Computed values

near-interface N DB (backed by 2 Si) in the SiO₂/Si₃N₄ stack, depth in a-Si₃N₄ = 4.4 Å, relative to interface 1 by HSE06 (remark: one site in one model; shallow levels aren't counted) => stable charge state q at EF = EV (amorphous Si₃N₄) 1 e, stable charge state at the CBM of amorphous Si₃N₄ -1 e